Rb₂Ni₉In₈Ga₃ (R3̄m, #166) by r²SCAN+rVV10 -> density 7.02 g/cm^3, formation energy with respect to competing phases 71 meV per atom, atomisation energy per atom 3.68 eV per atom, electronic density of states at the Fermi level N(EF) 0.33 per eV per atom
Hf3TaO6 (Cmm2), (110) surface by DFT-r2SCAN -> surface energy γ 1.69 J m-2